{"formula": "clean IrO2(110) slab", "case": "etch step *Ir + *OH + HCl(g) → *Ir-Cl + H2O(g) (HCl turning OH into H2O; once the site has reacted with 1 HCl), 1.20 nm² surface cell", "xc": "r2SCAN+rVV10", "length of the new Ir-Cl bond in the product [Å]": 2.26}
{"formula": "low-density amorphous structure of InGaZnO4 at 5.53 grams per cubic centimetre", "case": "O atom (bonded to 2 Ga and 1 Zn; 3.05 Å from the defect) at interstitial H (charge -1; as a hydroxyl; nearest metals Zn at 2.5 Å, Zn at 2.5 Å, In at 2.6 Å, Ga at 2.7 Å and Ga at 2.9 Å)", "xc": "LAK on r2SCAN geometries", "remark": "such values missed their lab check; a learned potential made the glass; metals trap two of the electrons, and in HSE06 such forms are almost never as stable as charge +1", "quadrupole coupling C_Q of ¹⁷O [MHz]": 5.47}
{"formula": "gaseous HfH(iPr)3⁺", "case": "doublet, rearranged, cation of: hydridotriisopropylhafnium", "xc": "ωB97X-D3(BJ)", "zero-point energy [eV]": 7.706}
{"formula": "H-covered AlN(000-1) surface", "case": "reaction H* + H* → H2(g) (recombinative desorption) at two neighbouring top atoms (N-H and N-H), θ_H = 0.75 ML, cell area 1.00 nm²", "xc": "r2SCAN+rVV10", "remark": "not checked against measurements; the path was followed in a higher electronic state", "reaction energy (to the adsorbed products, before desorption) [eV]": 4.76, "desorption energy of the gaseous product [eV]": 0.05}
{"formula": "CH2NH_ads on molybdenum (111)", "xc": "detailed balance with unit sticking on r2SCAN+rVV10//rev-vdW-DF2", "remark": "the same calculation in rev-vdW-DF2 missed its lab check on binding energies", "log10 of the desorption rate constant in s⁻¹ (200 °C)": -10.0, "log10 of the desorption rate constant in s⁻¹ (300 °C)": -5.2, "log10 of the desorption rate constant in s⁻¹ (400 °C)": -1.9}
{"formula": "wurtzite Al0.67Sc0.33N with B on 4.17% of the cation sites", "case": "stress-free, one quasi-random Al30Sc16B2N48 cell, single domain", "xc": "r2SCAN+rVV10", "remark": "not checked against measurements", "elastic constant C11 [GPa]": 301, "elastic constant C12 [GPa]": 149, "elastic constant C13 [GPa]": 133, "elastic constant C33 [GPa]": 207, "elastic constant C44 [GPa]": 104}
{"formula": "4H-carborundum", "case": "missing Si atom neighboring an O interstitial defect, 4H polytype, charge +1, spin 1/2, on the hexagonal site of Si, about Cs symmetry, nucleus: C with 4 Si at 1.88 to 1.89 Å, 2.88 Å from the atom with the most spin, mean of 2 alike", "xc": "r2SCAN on HSE06 geometries", "remark": "a lower, rearranged state exists", "net spin on the atom (in its Voronoi cell) [electrons]": 0.040}
{"formula": "rock-salt MgO supercell with 1 of its 16 Mg atoms replaced by Be", "case": "(001) film at +2% biaxial strain, space group Cm, pseudocubic axes a ≤ b, single domain at 0 K and fixed strain", "xc": "r2SCAN+rVV10 with PBEsol's Born charges and ε∞", "remark": "this method missed its lab check; r2SCAN+rVV10 misses the rise in permittivity seen in real (Be,Mg)O films", "mean static permittivity": 10.7, "static permittivity normal to the film": 8.55, "static permittivity along a": 11.8, "static permittivity along b": 11.8, "static permittivity along c": 8.55}
{"formula": "interstitial H near the interface of orthorhombic HfO2(100) on amorphous SiO2", "case": "0.8 Å into the amorphous SiO2 from interface 2, bonded to 1 O at charge +1, bonded to 2 Hf at charge -1", "xc": "TASK", "remark": "one site in one model; the H stays a proton, with its electrons on the stack's own atoms; its depth differs with its charge; the same calculation in HSE06 missed its lab check", "effective correlation energy U (charge 0) [eV]": -3.84}
{"formula": "polar orthorhombic (Pca21) ZrO2 with Dy on 18.8% of the cation sites and compensating vacancies on 4.69% of the O sites", "case": "stress-free, one quasi-random Zr26Dy6O61 cell, single domain, axis 1 the long one and 3 along the polarization as counted from fluorite", "xc": "r2SCAN+rVV10", "remark": "not checked against measurements; the polar phase is strongly distorted; a more distorted form of the stress-free polar phase is lower", "elastic constant C11 [GPa]": 310, "elastic constant C22 [GPa]": 377, "elastic constant C33 [GPa]": 375, "elastic constant C23 [GPa]": 132, "elastic constant C13 [GPa]": 102, "elastic constant C12 [GPa]": 128}
{"formula": "amorphous In-Ga-Zn oxide (In:Ga:Zn = 2:1:2)", "case": "Zn atom (neighbours O at 1.93, 1.97, 2.04 and 2.04 Å; nearest metal Zn at 2.97 Å; 3.81 Å from the defect) at an O vacancy (charge +2; the missing O was bonded to 2 Ga and 1 Zn; nearest metals Zn at 2.1 Å, Ga at 2.3 Å, Ga at 2.8 Å, Zn at 3.1 Å and In at 3.1 Å)", "xc": "r2SCAN ΔSCF", "remark": "not checked against measurements; a learned potential made the glass; without the cell's charged background, about 0.2 eV higher per unit of positive charge", "core-level Zn 2p binding-energy shift (relative to its element's mean in the defect-free film) [eV]": -0.16}
{"formula": "WOF adsorbed on Si-terminated tetragonal WSi2(112)", "xc": "detailed balance with unit sticking on r2SCAN+rVV10//rev-vdW-DF2", "remark": "the same calculation in rev-vdW-DF2 missed its lab check on binding energies", "log10 of the desorption rate constant in s⁻¹ (200 °C)": -45.6, "log10 of the desorption rate constant in s⁻¹ (300 °C)": -34.4, "log10 of the desorption rate constant in s⁻¹ (400 °C)": -26.6}
{"formula": "gas-phase reaction Si(CH3)3(OCH3) + B(OH)(OSiH3)2 → Si(CH3)3(OB(OSiH3)2) + CH3OH", "case": "second reactant: a molecular model of boron's hydroxyl; surface modeled: silica", "xc": "ωB97M-V//ωB97X-D3(BJ)", "Eckart tunneling factor at the highest transition state (100 °C)": 1, "Eckart tunneling factor at the highest transition state (200 °C)": 1, "Eckart tunneling factor at the highest transition state (300 °C)": 1, "Eckart tunneling factor at the highest transition state (400 °C)": 1}
{"formula": "amorphous indium gallium zinc oxide with an atomic ratio of In:Ga:Zn = 4:1:1", "case": "In atom (neighbours O at 2.15, 2.18, 2.19, 2.23, 2.23 and 2.32 Å; nearest metal Zn at 3.15 Å; 3.06 Å from the defect) at interstitial H (charge 0; as H on metal; nearest metals Zn at 2.0 Å, In at 2.2 Å, Zn at 2.6 Å, In at 2.8 Å and In at 3.1 Å)", "xc": "DFT (r2SCAN)", "remark": "a learned potential made the glass; the structure isn't a minimum in HSE06; this form is never the stable one in HSE06", "net s spin on the atom (in its PAW sphere) [electrons]": -0.001, "net p spin on the atom (in its PAW sphere) [electrons]": -0.001, "net d spin on the atom (in its PAW sphere) [electrons]": 0.000}
{"formula": "the gas-phase dissociative electron attachment e⁻ + In(CH2SiMe3)Cl2 → InCl2⁻ + CH2SiMe3", "xc": "r2SCAN-D4//ωB97X-D3(BJ)", "remark": "not checked against measurements", "thermochemical threshold energy at 0 K [eV]": -0.70}
{"formula": "SiOCH, modeled as methylated amorphous SiO2 with 2.8 Si-CH3 and 1.4 OH per nm²", "case": "reaction MoOF4 → MoOF3* + F* (opening one of the surface's Si-O bonds), 1.45 nm² supercell", "xc": "HSE06-D3(BJ)//r2SCAN+rVV10", "remark": "not checked against measurements; one patch of a glass that a learned potential made; the slab may have a lower form", "reaction energy (from the separated reactants to the adsorbed products) [eV]": -0.08}
{"formula": "Si2Cl6/NiSi(010) (Ni/Si-terminated, axis convention b < a < c)", "xc": "r2SCAN+rVV10//rev-vdW-DF2", "remark": "the same calculation in rev-vdW-DF2 missed its lab check", "adsorption energy (negative if bound) [eV]": -0.64, "formation energy (against HCl(g), SiH4(g) and H2(g)) [eV]": -5.56}
{"formula": "amorphous indium gallium zinc oxide with an atomic ratio of In:Ga:Zn = 2:1:1", "case": "In atom (bonded to 5 O at 2.05 to 2.18 Å), pristine, quenched model 3", "xc": "LAK on r2SCAN geometries", "remark": "such values missed their lab check, which had only other elements; a learned potential made the glass", "quadrupole coupling C_Q of ¹¹⁵In [MHz]": -239}
{"formula": "In2O3 in the amorphous state", "case": "In atom (with a share of the trapped electrons; neighbours O at 2.17, 2.25, 2.26 and 2.33 Å; nearest metal In at 3.12 Å; 1.92 Å from the defect) at an O vacancy (charge 0; the missing O was bonded to 3 In; nearest metals In at 1.9 Å, In at 2.4 Å, In at 3.1 Å, In at 3.7 Å and In at 3.8 Å)", "xc": "DFT (r2SCAN)", "remark": "a learned potential made the glass; the structure isn't a minimum in HSE06; it may ionize in a larger cell; includes a lasting rearrangement of the glass", "gain of s electrons in the atom's sphere (relative to the same atom without the defect)": 0.18}
{"formula": "clean (111) surface of copper", "case": "reaction [C2H3O2]* + HfI4 → I* + [C2H3O2]HfI3* at a full inhibitor layer of acetic acid (bound by AcOH → C2H3O2* + ½ H2; 6.7 per nm²), 1.48 nm² supercell", "xc": "r2SCAN+rVV10", "remark": "not checked against measurements; the top may be a constrained point on the way into the layer", "transition-state energy (relative to the separated reactants) [eV]": -0.29, "activation barrier (from the adsorbed state) [eV]": 0.15}
{"formula": "L12 TaRh3", "sg": "Pm-3m, #221", "xc": "DFT (PBEsol)", "remark": "not checked against measurements", "product ρλ of resistivity and mean free path (constant mean free path) [×10⁻¹⁶ Ω m²]": 9.69}
{"formula": "gas-phase reaction SnMe3Cl → SnMe3 + Cl", "xc": "a collision-limit estimate on ωB97M(2)//PBE0-D3(BJ)", "remark": "not checked against measurements", "log10 of an upper bound on the high-pressure rate constant in s⁻¹ (200 °C)": -29.2, "log10 of an upper bound on the high-pressure rate constant in s⁻¹ (300 °C)": -21.2, "log10 of an upper bound on the high-pressure rate constant in s⁻¹ (400 °C)": -15.5}
{"formula": "RhAl", "sg": "Pm-3m", "case": "free-standing 0.84 nm thick (110) film, 4 atomic layers", "xc": "PBEsol on rescaled r2SCAN geometries", "density of states at the Fermi level [states/(eV atom)]": 0.425}
{"formula": "a-BN with sp² hybridization", "case": "one N2 molecule, lowest-energy interstitial site of one cell, centre 3.13 Å from the nearest pristine host atom, shortest contact with the host N···B 2.97 Å", "xc": "r2SCAN+rVV10", "remark": "not checked against measurements; the glass is a bond-switching model; for the intact gas, which may also react with the glass", "solution energy (from the free gas, negative if bound) [eV]": -0.30, "zero-point correction to the solution energy [eV]": 0.03}
{"formula": "orthorhombic antipolar ZrO2 (space group No. 61, Pbca) containing silicon on 12.5% of its cation sites", "case": "unstressed, disorder represented by a single Zr28Si4O64 quasirandom cell", "xc": "r2SCAN+rVV10", "effective coordination number of Si": 4.4, "mean bond length of Si [Å]": 1.717, "effective coordination number of Zr": 6.6, "mean bond length of Zr [Å]": 2.142, "effective coordination number of O": 2.8, "mean bond length of O [Å]": 2.033}
{"formula": "substitutional S on Sc sites at the Σ5 (310)[001] STGB in L1₂ Al3Sc", "case": "solute concentration per unit boundary area: 1.89 nm⁻²", "xc": "r2SCAN + Landauer transport", "remark": "this method missed its lab check on pure metals' clean boundaries; may not be converged", "specific resistance added to the clean boundary's [fΩ m²]": 0.37, "specific resistance [fΩ m²]": 2.16, "mean electron reflection probability [%]": 55.5, "Landauer conductance per area [×10¹⁵ S/m²]": 0.2572}
{"formula": "single W adatom on suspended graphene containing a H-passivated divacancy, one H on each of its 4 edge atoms", "xc": "RPBE on r2SCAN+rVV10 geometries", "remark": "the same calculation in r2SCAN+rVV10 missed its lab check", "energy relative to the free atom (at the transition state for passing through) [eV]": 0.55, "energy relative to an adatom on the pristine sheet (at the transition state for passing through) [eV]": 0.60}
{"formula": "La atom dissolved interstitially in amorphous Al2O3", "case": "charge +1, Fermi level at the gap centre, ⟨lowest-energy site⟩ averaged over the simulation cells", "xc": "DD-PBE0 on r2SCAN geometries", "remark": "not checked against measurements; a learned potential made the glass", "solution energy (against a free La atom) [eV]": -5.30}
{"formula": "surface reaction TaCl5(ads) + AlH2(ads) → TaCl4(ads) + AlH2Cl(ads) on Al-terminated Al3Ta(110)", "xc": "harmonic transition-state theory on optB88-vdW//rev-vdW-DF2", "remark": "the same calculation in rev-vdW-DF2 missed its lab check on barriers; the program warned about an electronic state", "log10 of the backward rate constant in s⁻¹ (300 °C, per site at unit coverages)": -0.9}
{"formula": "the gas-phase dissociative ionization e⁻ + HfOI → HfO⁺ + I + 2 e⁻", "xc": "CCSD(T)//ωB97X-D3(BJ)", "remark": "not checked against measurements", "thermochemical threshold energy at 0 K [eV]": 10.48}
{"formula": "amorphous indium gallium zinc oxide with an atomic ratio of In:Ga:Zn = 1:1:4", "case": "Ga atom (bonded to 4 O at 1.83 to 1.88 Å), pristine, quenched model 4", "xc": "HSE06 on r2SCAN geometries", "remark": "such values missed their lab check; a learned potential made the glass", "quadrupole coupling C_Q of ⁷¹Ga [MHz]": -16.5}
{"formula": "amorphous indium gallium oxide with an atomic In:Ga ratio of 2:1", "case": "Ga atom (bonded to 5 O; 2.42 Å from the defect) at interstitial H (charge -1; as a hydroxyl; nearest metals Ga at 2.4 Å, In at 2.6 Å, In at 2.6 Å, Ga at 2.8 Å and In at 2.9 Å)", "xc": "DFT (r2SCAN)", "remark": "not checked against measurements; a learned potential made the glass; metals trap two of the electrons, and in HSE06 such forms are almost never as stable as charge +1; without the cell's charged background, about 0.2 eV higher per unit of positive charge; with the core hole its sign may differ", "initial-state Ga 1s binding-energy shift (relative to its element's mean in the defect-free film) [eV]": 0.15, "initial-state Ga 1s binding-energy shift (relative to the same atom without the defect) [eV]": 0.23}